Calculated properties

## monoclinic In3Al5PAs7 [No. 8], substitutional Zn on the Al site (site 2 of 5), 1 out of 15
BLYP+D3 results
remark: doubtful: it includes the strain energy of another functional's geometry
energy of substitution: 1.1 eV